Simulation summary

compound & symmetry & method & mean atomic volume [Å³ per atom] \\
\hline
monoclinic Ti$_{3}$Al$_{7}$ & C2/m, #12 & EAM (force field) & 17.1 \\